DFT results

According to hybrid DFT (HSE06), O vacancy with 2 added H atoms near the monoclinic HfO2(001)/amorphous SiO2 interface (d = 0.7 Å from interface 1 into m-HfO2) (remark: one site in one model; this method missed its lab check) has a (+2/0) charge transition level above the VBM of monoclinic HfO2 of 3.73 eV, a (0/-1) charge transition level above the VBM of monoclinic HfO2 of 5.51 eV and a (-1/-2) charge transition level above the VBM of monoclinic HfO2 of 5.54 eV.